Computed values

Compound  Symmetry  Case  Method  Defect formation enthalpy ΔHf [eV]
TaNbC2  R-3m, #166  neutral interstitial hydrogen (H_i), 28-atom cell, from the pure elements  SevenNet-l3i5 (machine-learned potential)  1.86